First-principles data

Compound & Symmetry & System & Theory & Lowest Γ-point phonon frequency excluding acoustic modes (imaginary reported as negative) [cm⁻¹] \\
\hline
orthorhombic Rh₂Ni₂Mg₃In & #69 & (100)-plane biaxial strain: -3% & GGA-PBEsol & 39.67 \\